First-principles data

Al<sub>3</sub>BN<sub>2</sub>P<sub>2</sub> (P-4m2), neutral B-site vacancy, 64-atom host supercell
functional: r2SCAN meta-GGA
mean outward NN displacement Δr around the defect: -0.110 Å
maximum host-atom displacement: 0.113 Å

La2Ni2Ga (Cmmm), neutral Ni vacancy, 30-atom cell
functional: SOGGA
DOS within ~0.4 eV of E<sub>F</sub>: 0.811 states/eV per atom

LaO<sub>2</sub>(010) surface (C2/m), 8.2 Å slab
functional: HSE06 hybrid DFT
ionization energy: 4.58 eV

Hf<sub>5</sub>TiCuTe<sub>2</sub> (Amm2)
functional: HSE06 hybrid DFT
E<sub>form</sub>: -0.40 eV atom⁻¹

Zr<sub>8</sub>C<sub>5</sub>N (Immm)
functional: MS1
remark: doubtful: it includes the strain energy of another functional's geometry
mixing energy relative to Zr<sub>4</sub>N<sub>3</sub> and Zr<sub>4</sub>C<sub>3</sub> in the Cmmm structure: -12.18 meV atom⁻¹

FeCo<sub>4</sub>Ge (C2/m)
functional: HISS
net magnetization: 1.72 μB per atom

Pd<sub>2</sub>AgS<sub>3</sub> (P-3m1), substitutional Se impurity at the S site, on 1 of 18 sublattice sites
functional: r2SCAN meta-GGA
cell parameter a: 7.050 Å
c lattice constant: 5.175 Å
mean dopant-site bond length (CN = 4): 2.553 Å
volumetric strain based on volume per atom: 0.620 %

Ta3Mo, (100) film, about 9 Å thick ({110} on the underlying cubic axes), with Cr for the outermost Mo
functional: HSE06 hybrid DFT
calculated energy band gap: 0.00 eV

magnesium telluride (R3m), substitutional Bi impurity at the Te site (site 1 of 3), on 1 of 21 sublattice sites
functional: HSE06 hybrid DFT
substitution energy: 2.88 eV

1T-palladium ditelluride, substitutional Sb impurity at the Pd site, on 1 of 9 sublattice sites
functional: r2SCAN meta-GGA
cell parameter a: 4.098 Å
c lattice constant: 5.316 Å
mean dopant-site bond length (CN = 6): 2.945 Å
volumetric strain based on volume per atom: 3.252 %

Hf2PdGe2 (P4/mbm), In substituting for Ge, 1 in 12
functional: DFT (PBEsol)
substitution energy: 1.57 eV

SrB<sub>2</sub>F<sub>8</sub> (C2/m)
functional: r2SCAN meta-GGA
calculated largest eigenvalue gap in the neighborhood of the Fermi level: 9.235 eV
calculated energy gap between occupied and unoccupied states: 9.235 eV

CuZnAs (F-43m), Ga substituting for Zn, 1 in 8
functional: r2SCAN+SOC
substitution energy: 0.23 eV

HfW<sub>2</sub>MoSi<sub>7</sub>As (Amm2), short dopant–dopant distance
functional: DFT (PBEsol)
DOS within ~0.4 eV of E<sub>F</sub>: 0.276 states/eV per atom

cobalt digermanide, (100)-cut slab, ca. 7 Å thick, outermost cobalt exchanged for platinum
functional: r2SCAN meta-GGA
DOS within ~0.2 eV of E<sub>F</sub>: 0.491 states/eV per atom

Pd<sub>3</sub>Te<sub>4</sub> (I4<sub>1</sub>/amd)
functional: TM
DOS within ~0.4 eV of E<sub>F</sub>: 0.564 states/eV per atom

Ti<sub>3</sub>Cu<sub>2</sub>(110) surface (I4/mmm), 8.7 Å slab
functional: DFT-LDA
DOS within ~0.2 eV of E<sub>F</sub>: 1.057 states/eV per atom

CdIn<sub>4</sub>Sb<sub>4</sub>S(11-20) surface (R3m), 6.8 Å slab
functional: HSEsol
ionization energy: 5.13 eV

ordered Mg<sub>0.5</sub>Zn<sub>0.5</sub>Si<sub>0.5</sub>Ge<sub>0.5</sub>P<sub>2</sub> (I-4)
functional: PET-OMat-S (machine-learned potential)
C44: 53.51 GPa
highest Gamma-point phonon wavenumber of the calculated cell: 441.2 1/cm
mixing energy relative to MgZnSi<sub>2</sub>P<sub>4</sub> and MgZnGe<sub>2</sub>P<sub>4</sub> in the I-4 structure: 2.258 meV atom⁻¹
ν (Hill average): 0.261
longitudinal sound speed in the polycrystalline material: 6.342 km/s
polycrystalline transverse sound velocity: 3.606 km/s

yttrium sulfide (Pnma)
functional: DFT (PBEsol)
calculated minimum direct band gap: 0.431 eV
lab value: Y2S3 (monoclinic, P21/m): band gap = 2.58 eV

AgPt<sub>3</sub>AlGa (Pmc2<sub>1</sub>)
functional: HISS+SOC
calculated energy band gap: 0.00 eV

Sc2RuGeSi (C2/m)
functional: PET-OMat-S (machine-learned potential)
remark: without LO-TO splitting
highest-frequency Γ mode without LO–TO splitting: 414 1/cm

BaSrAgB<sub>2</sub>S<sub>6</sub> (Cm)
functional: WC
E<sub>form</sub>: -1.02 eV atom⁻¹

KPbP (P6<sub>3</sub>mc), substitutional C impurity at the P site, 12.5% C doping
functional: MS-PBEl
total magnetic moment per cell: 0.997 μB
largest single-site spin moment (m<sub>max</sub>): 0.276 μB